Simulation summary

## AsBaGaRh2 (I4mm, tetragonal), -0.5% isotropic strain within the (100) plane
SevenNet-0 (machine-learned potential) results
cell volume per atom: 21.4 Å³ per atom

## OSSn (P21212, orthorhombic), lattice parameters set to PbSO values
r2SCAN meta-GGA results
density of states within about 0.4 eV of the Fermi energy: 0.062 states/eV per atom

## AuV8 (I4/mmm, tetragonal), +2% isotropic strain within the (001) plane
HSE12 results
density of states within about 0.2 eV of the Fermi energy: 0.594 states/eV per atom
elastic strain energy: 9.665 meV per atom
average of the two in-plane principal stresses (tension taken as positive): 5.768 GPa

## SrCaS6 (P-4)
optB88-vdW results
enthalpy of formation: -1.22 eV per atom

## C4Ta3Ti (Pmmm, orthorhombic)
PET-MAD-S 1.6 (machine-learned potential) results
cell volume per atom: 10.9 Å³ per atom

## Rh7In (Fm-3m)
PET-OMat-S (machine-learned potential) results
shear modulus (VRH average): 112.5 GPa
isotropic Young's modulus in the Voigt–Reuss–Hill (VRH) scheme: 288.4 GPa
elastic stiffness constant C11: 321.2 GPa
elastic stiffness constant C12: 169.6 GPa
elastic stiffness constant C44: 146.6 GPa
Hill-averaged Poisson ratio: 0.282

## CoS2Ti (P-31m, trigonal)
PET-OMat-S (machine-learned potential) results
Debye temperature derived from elastic moduli: 353.3 K

## CaHfO3 (R3c)
DFT-LDA results
remark: without LO-TO splitting
top zone-centre optical mode: 820 1/cm